{"compound": "low-density non-crystalline InGaZnO₄ (mass density 5.24 g/cm³)", "system": "Zn atom (bonded to 4 O; 2.27 Å from the defect) at an O vacancy holding one H (charge +1; as H on metal; the missing O was bonded to 2 In and 2 Zn; nearest metals In at 2.0 Å, Zn at 2.2 Å, In at 2.2 Å, Zn at 2.3 Å and Ga at 3.4 Å)", "method": "HSE06 on r2SCAN geometries", "remark": "such values missed their lab check; a learned potential made the glass", "quadrupole coupling C_Q of ⁶⁷Zn [MHz]": -35.4}